{"compound": "interstitial H at the coincidence interface of RuAl(110) with Ti-terminated TiN(111)", "system": "one solute atom per 1.64 nm², matched at 13:21 surface cells, rotated by 11.3°, TiN strained by 1.7% and -1.2%", "method": "r2SCAN", "remark": "not checked against measurements; an idealized interface, with no sites tried inside the TiN; the conductor would break within itself first", "free-surface segregation energy from an interstitial site in bulk RuAl (negative if bound), solute on the TiN fracture surface [eV]": -1.68}